Q: What does transition-state theory on r2SCAN+rVV10 give for the etch step (*Si)(*SiH)2Si(OCH3) + HF(g) → (*Si)(*SiH)SiF(OCH3) + *SiH2 (HF breaking the Si-Si chain bond) on H-terminated Si(110) (one H per surface Si atom) (lateral cell size: 1.25 nm²) (remark: this method missed its lab check on barriers)?
A: The log₁₀[r(1 Torr, 25 °C)/s⁻¹] for reaction from the gas phase (r per free site) is -19.9, the log₁₀[r(1 Torr, 250 °C)/s⁻¹] for reaction from the gas phase (r per free site) is -10.2, the log₁₀[r(1 Torr, 600 °C)/s⁻¹] for reaction from the gas phase (r per free site) is -4.9, the log base 10 of the per-second reaction rate constant of the adsorbed species at 25 °C is -15.7, the log base 10 of the per-second reaction rate constant of the adsorbed species at 250 °C is -3.6 and the log base 10 of the per-second reaction rate constant of the adsorbed species at 600 °C is 2.9.

Task: estimate the transition-state theory on r2SCAN+rVV10 result for the etch step (*O)SnF3 + HF(g) → *OH + SnF4(g) (HF breaking the last Sn-O back bond; once the site has reacted with 2 HF; Sn in place of the reacting Si atom; the site also has a dative bond to *OH) on α-cristobalite SiO$_2$(101) surface with 4.9 single silanols/nm² (lateral cell size: 1.63 nm²) (remark: this method missed its lab check on barriers; the products lie above the transition state).
Answer: log₁₀[r(1 Torr, 250 °C)/s⁻¹] for reaction from the gas phase (r per free site) 0.3, log₁₀[r(1 Torr, 600 °C)/s⁻¹] for reaction from the gas phase (r per free site) 1.2, log base 10 of the per-second reaction rate constant of the adsorbed species at 25 °C -2.1, log base 10 of the per-second reaction rate constant of the adsorbed species at 250 °C 4.2 and log base 10 of the per-second reaction rate constant of the adsorbed species at 600 °C 7.5

Task: estimate the transition-state theory on RPBE//r2SCAN+rVV10 result for the etch step Br2(g) → Br (on a further Ge and a further Ge) + Br (on the site's own Ge), with the surface's Ge-Ge parted, and Ge-F formed (the first reaction of Br2 near the Ge-Ge back bond of (*Ge)2GeF2; once the site has reacted with 1 F2) on Ge(100)(2×1) with two F atoms per dimer (one on each Ge) (lateral cell size: 1.28 nm²) (remark: r2SCAN+rVV10 missed its lab check on barriers; another bond may react more easily).
Answer: log₁₀[r(1 Torr, 25 °C)/s⁻¹] for reaction from the gas phase (r per free site) -16.4, log₁₀[r(1 Torr, 250 °C)/s⁻¹] for reaction from the gas phase (r per free site) -8.7 and log₁₀[r(1 Torr, 600 °C)/s⁻¹] for reaction from the gas phase (r per free site) -4.4